Calculated properties

Q: What does DFT (LDA) give for ZrSiC2 in P6_3mc, #186 (keeping the TiSiC2 lattice)?
A: The mean NN distance is 1.859 Å and the avg. NN distance at the Zr site (4 neighbors) is 2.036 Å.